Calculated properties

[PBEsol] Ag₂HgS₃SeSn (Cm), -2% uniaxial strain parallel to [010] (remark: without LO-TO splitting): highest zone-center phonon = 325 cm-1
[PBEsol] SrTe3 (P4/mbm): transverse speed of sound in a polycrystal = 1.887 km/s, elastic Debye temperature = 198.7 K
[mBEEF] CaHfPt2Al (I-4m2): density of states within about 0.2 eV of the Fermi level = 0.629 states/eV per atom
[rVV10] magnesium scandium selenide (MgSc₂Se₄) (R3̄m) (remark: without LO-TO splitting): highest zone-center phonon = 342 cm-1
[GFN1-xTB (tight binding)] zinc-blende gallium mononitride: energy relative to the wurtzite structure = -10.86 meV/atom
[PET-OMat-S (machine-learned potential)] Sc2ZrN3 (P-3m1): formation energy = -2.0 eV/atom
[HSE06] CuAu-type silver indium disulfide: formation energy = -0.5 eV/atom
[LDA] Ge₂Rh₃Sc₃Si (P6̄2m): density of states within about 0.2 eV of the Fermi level = 0.394 states/eV per atom
[HSE06] Li3AsSe3S (Cm), on the lattice of Li3SbSe3S: calculated smallest direct gap = 2.469 eV
[HISS+SOC] Ba₂CaSr (F4̄3m): volume = 58 Å³/atom
[r2SCAN] Cl₄I₂Na₂Te (I4/m) (remark: doubtful): hole mass (harmonic mean over directions) = 0.199 m_e
[HSE06] Ba₂FeLuO₆ (Fm3̄m) (remark: not the ground state): lowest optical phonon at the zone centre (negative if imaginary) = 120.3 cm⁻¹